First-principles data

Crystal & Symmetry & Method & Remark & Formation energy referenced to the Cm phases of ZrSnPtS$_{6}$ and ZrSnPtSe$_{6}$ [meV per atom] \\
\hline
PtSnZrSeS$_{5}$ & Cm, No. 8 & MACE-MPA-0 (machine-learned potential) & doubtful: it includes the strain energy of another functional's geometry & -0.464 \\
PtSnZrSe$_{5}$S & Cm, No. 8 & MS1 & doubtful: it includes the strain energy of another functional's geometry & 7.502 \\